Calculated properties

r2SCAN gives the scandium tantalum nitride ScTa63N64 [Fm-3m, No. 225] a formation energy of -1.01 eV atom⁻¹.
r2SCANh gives Ag7Cd16InGa8S32 [Cm, No. 8] a formation energy of -0.75 eV atom⁻¹.
r2SCAN predicts that intermetallic Ti6CrCo5 [Cmmm, No. 65] has a site magnetic moment (max.) of 1.30 μ_B, a magnetization of 0.22 T, a spin polarization ratio at the Fermi energy (absolute value) of 60 % and an energy gain of the FM state over the most stable alternative spin configuration of 43 meV per magnetic atom.
r2SCAN predicts that the (112) surface of Sc4Ir3Zn [I4/mmm] has a surface energy γ of 1.83 J m⁻².
r2SCAN+rVV10 gives chalcopyrite MgGeSb2(100) surface (remark: may be polar) a surface energy γ of 0.76 J m⁻².
r2SCAN predicts that the scandium zirconium nitride Sc2ZrN3 [Immm, No. 71] has a net magnetic moment μ of 0.00 μ_B/atom.
r2SCAN gives intermetallic La3NiGa [C2/m, No. 12] a bulk modulus B_0 of 45 GPa.
r2SCAN+rVV10 gives BaGeTeO6 [P312] a net magnetic moment μ of 0.00 μ_B/atom.
DD-r2SCANH with spin-orbit coupling gives stannite Cu2CdSnS4 a DD-r2SCANH minimum direct gap minus fundamental gap of 0.00 eV.
r2SCAN gives Ba2InO4 [I4/mmm] a mass per unit volume of 6.35 g/cm³, a formation energy with respect to competing phases of 64 meV per atom, a cohesive energy of 4.83 eV atom⁻¹ and an electronic density of states at the Fermi level N(E_F) of 0.36 per eV per atom.
r2SCAN+U predicts that beta-Sr2CrO4 has a formation energy of -2.80 eV atom⁻¹.
HSE06 gives the rubidium lithium sulfide RbLiS [P4/nmm, No. 129] a computed E_g of 3.95 eV.
r2SCAN gives intermetallic Lu2IrIn(102) surface [P4/mmm, No. 123] an E_vac − E_F of 3.57 eV.
r2SCAN+rVV10 predicts that the (201) surface of La3PtSn [Pnma] has a surface energy γ of 0.96 J m⁻².
HSE06 predicts that parascandolaite (KMgF3) has a computed lowest direct bandgap of 9.91 eV.
r2SCAN for the defects, against the other code's G0W0 band edges gives orthorhombic CaSnO3 a p-type pinning level above the G0W0 valence band edge of 2.01 eV and an n-type doping limit below the G0W0 CBM of -0.26 eV.
r2SCAN predicts that a (210) slab of barite (BaSO4) has a valence band maximum below the vacuum level of 7.14 eV.
r2SCANh predicts that ZrZn8Ge3Si4P16 [I-4] has a formation energy of -0.38 eV atom⁻¹.
r2SCAN predicts that intermetallic Fe2CoAl [P4/nmm, No. 129] has a mass per unit volume of 6.99 g/cm³, a formation energy with respect to competing phases of 32 meV per atom, a cohesive energy of 4.67 eV atom⁻¹ and an electronic density of states at the Fermi level N(E_F) of 0.44 per eV per atom.
r2SCAN gives Ca3Y2Si3O12 [Ia-3d, No. 230] a mass per unit volume of 3.86 g/cm³, a formation energy with respect to competing phases of 19 meV per atom and a cohesive energy of 6.56 eV atom⁻¹.
HSE06 gives LiSbSe2 [C2/c, No. 15] (remark: without spin-orbit coupling) a computed E_g of 0.10 eV.
r2SCAN+rVV10 predicts that Bi2NiO6 [P42/mnm] has a rigidity modulus of 66 GPa and a modulus of elasticity in tension of 174 GPa.
r2SCAN+rVV10 predicts that CrGe3S8F48 [C2/m, No. 12] (remark: the magnetic order is undecided) has a site magnetic moment (max.) of 1.60 μ_B, a magnetization of 0.03 T and an energy gain of the FM state over the most stable alternative spin configuration of 0.0 meV per magnetic atom.
r2SCAN gives Tb2OsAl4Si2 [I4/mmm] a rigidity modulus of 63 GPa and a modulus of elasticity in tension of 156 GPa.
r2SCAN predicts that the copper platinum sulfide CuPtS2 [C2/m, No. 12] has a rigidity modulus of 27 GPa and a modulus of elasticity in tension of 71 GPa.
r2SCAN predicts that intermetallic LiRh4Al3 [I4/mmm, No. 139] has a cell volume per atom of 12.9 Å3/atom.
r2SCAN predicts that PbSi26C27(110) surface [F-43m, No. 216] has a valence band maximum below the vacuum level of 5.61 eV.
G0W0 from r2SCAN predicts that Ag2MgSiTe4 [I-4, No. 82] has a bandgap calculated with G0W0 of 1.98 eV.
r2SCAN+rVV10 predicts that Ca3TeO6 [P21/c] has a mass per unit volume of 4.46 g/cm³, a formation energy with respect to competing phases of -75 meV per atom and a cohesive energy of 5.31 eV atom⁻¹.
r2SCAN+U predicts that the (10-1) surface of CaV3O8 [P21/m] has a valence band maximum below the vacuum level of 5.94 eV.
r2SCAN predicts that the palladium lead selenide Pd5PbSe2 [I4/mmm, No. 139] has a rigidity modulus of 21 GPa and a modulus of elasticity in tension of 52 GPa.
r2SCAN predicts that ordered InTe0.5Se0.5 [Pm, No. 6] has a computed E_g of 0.85 eV.